Computed values

According to r²SCAN+rVV10, antipolar orthorhombic Pbca Hf0.5Zr0.5O2 with an erbium cation fraction of 6.25% and a compensating oxygen-vacancy concentration of 1.56% of O sites (coherent with the (111) plane of the polar phase at -2% biaxial strain, in its own most stable orientation, one SQS supercell (Hf15Zr15Er2O63)) (remark: not checked against measurements) has a ΔE relative to the polar Pca2_1 film of -14.2 meV per formula unit.
According to PBEsol ΔSCF on r²SCAN+rVV10 geometries, an F atom (bonded to 3 Ta of the surface; one of 3 alike) of reacted ClF3 (split into Cl (on Ta) and 3 × F (on Ta)) on bare Ta(110) slab (adsorbed at a surface density of 0.81 × 10¹⁴ per cm²) (remark: not checked against measurements; other products may be lower) has a ΔEB(F 1s) + Φ(adsorbate-free surface), relative to the average over 3 F bonded to Cl in gaseous ClF3 of -2.77 eV.
According to HSE06 band edges on the r²SCAN+rVV10 line-up, the short-circuited Au/PbTiO3/Au heterostructure (tetragonal P4mm film, all layers (001)-oriented) (film of 16 cation planes, TiO2 (bottom) and PbO (top) terminations, fcc Au electrodes coherently strained to the film, sharp interfaces, monodomain, spontaneously switched from P down to P up) (remark: this method missed its lab check; the electrode is strained by up to 5.7%) has an electron SBH at the interface on the tail side of the polarization vector of 1.66 eV, an n-type Schottky barrier with polarisation pointing towards the interface of 0.93 eV, a hole Schottky barrier height with polarization pointing away from the interface of 1.23 eV and a hole barrier height for polarization directed toward the interface of 1.96 eV.
According to RPBE on rescaled r²SCAN geometries, I(i) in TiAlN2 [I4_1/amd, #141] (I on the N site with the host atom pushed off it, p(HI) = p(H2) = 1 bar, assuming no compound formation) (remark: not checked against measurements; the small cell strains the interstitial, raising its energy) has a base-10 logarithm of the solid solubility of iodine at 100 °C in atoms per matrix atom of -189.7, a base-10 logarithm of the solid solubility of iodine at 400 °C in atoms per matrix atom of -107.7 and a base-10 logarithm of the solid solubility of iodine at 800 °C in atoms per matrix atom of -69.5.